crystal  case  method  remark  result
decomposition of adsorbed CCC to adsorbed C2 and adsorbed atomic carbon on Si-terminated NbSi$_2$(10-12)  -  RPBE//rev-vdW-DF2  not checked against measurements; the surface itself rearranges  reaction energy (each species adsorbed separately) 0.85 eV
TiN(111) ending in a complete oxygen layer at the would-be nitrogen sites, with every third O atom bonded to H  reaction O-H* + TiCl4 → O-TiCl3* + HCl, 0.93 nm² of surface per supercell  rev-vdW-DF2//r2SCAN+rVV10  not checked against measurements; a structure isn't fully relaxed  reaction energy (from the separated reactants to the adsorbed products) -0.40 eV; reaction energy (from the separated reactants to the separated products) -0.20 eV; desorption energy of the gaseous product 0.20 eV
decomposition of the HCl adsorbate to Cl and H adatoms on molybdenum (110)  -  optB88-vdW//rev-vdW-DF2  not checked against measurements  reaction energy (each species adsorbed separately) -2.47 eV
SiOCH model surface of methylated a-SiO$_2$ (2.8 Si-CH$_3$/nm², 1.4 OH/nm²)  reaction O-H* + SiH(NMe2)3 → O-Si(NMe2)3* + H2 (SiH(NMe2)3 = tris(dimethylamino)silane), 1.45 nm² of surface per supercell  rev-vdW-DF2//r2SCAN+rVV10  not checked against measurements; one patch of a glass that a learned potential made; the slab may have a lower form  reaction energy (from the separated reactants to the adsorbed products) -1.72 eV; reaction energy (from the separated reactants to the separated products) -1.63 eV; desorption energy of the gaseous product 0.09 eV
bare (0001) face of ruthenium  reaction SiMe3(NHSiMe3) → Si2C5H16N* + CH3* (SiMe3(NHSiMe3) = hexamethyldisilazane), 1.01 nm² of surface per supercell  optB88-vdW//r2SCAN+rVV10  not checked against measurements  reaction energy (from the separated reactants to the adsorbed products, with the surface annealed) -2.07 eV
cleavage of CH$_2$CCH* into CH$_2$* and CHC* on IrSi(011) terminated by Si (axis convention b < a < c)  -  rev-vdW-DF2  not checked against measurements  reaction energy (each species adsorbed separately) 0.44 eV
the reaction Rh(cod)(Cp)* + O* → Rh(cyclo[CCH2CH2CHCHCH2CH2CH])(Cp)* + OH* on Rh(211)  cod: 1,5-cyclooctadiene  RPBE//rev-vdW-DF2  this method puts whole depositions too far uphill  reaction energy (each species adsorbed separately) -1.94 eV
CH$_3$N(CH)CH$_2$* dissociation to CH$_3$NCH$_2$* + CH* on RuAl(100)-Al  -  RPBE//rev-vdW-DF2  not checked against measurements  reaction energy (each species adsorbed separately) 0.16 eV